Measurements on Ag (Fm-3m) find a shear modulus of 29 GPa (fcc), a Young's modulus of 75 GPa (fcc), a C12 of 89.7 GPa (single crystal, 293 K, isothermal) and a C44 of 45.4 GPa (cubic, 298 K). DFT (PBEsol) predicts that Ag (space group #225) has a density of states within about 0.2 eV of the Fermi energy of 0.263 states/eV per atom, an average band velocity magnitude at EF of 14.18 10⁵ m/s, a polycrystalline shear modulus in the Voigt-Reuss-Hill approximation of 35.07 GPa, a Hill Young's modulus EH of 95.77 GPa, a C12 of 106.1 GPa and a C44 of 53.44 GPa.